Calculated properties

We ran HSE06 on r²SCAN geometries on an O atom (bonded to 1 In, 2 Ga and 1 Zn; 3.28 Å from the defect) at interstitial H (charge -1; as a hydroxyl; nearest metals Zn at 2.5 Å, Zn at 2.6 Å, In at 2.6 Å, In at 2.8 Å and Ga at 2.9 Å) in InGaZnO₄ in the amorphous state (remark: such values missed their lab check; a learned potential made the glass; metals trap two of the electrons, and in HSE06 such forms are almost never as stable as charge +1; includes a lasting rearrangement of the glass) and found that its ¹⁷O NMR quadrupolar coupling parameter C_Q is -2.33 MHz.